Calculated properties

1. Rh6Ga2B [Fm-3m]: r²SCAN (remark: metallic, and in good metals electrons carry most of the heat) Pugh's ratio B/G 2.63, P-wave velocity V_P 5.72 km s⁻¹, transverse wave speed c_T 2.87 km s⁻¹, average acoustic velocity 3.22 km s⁻¹, Debye temperature (Θ_D) 405 K, minimum lattice contribution to the thermal conductivity 1.1 W/m-K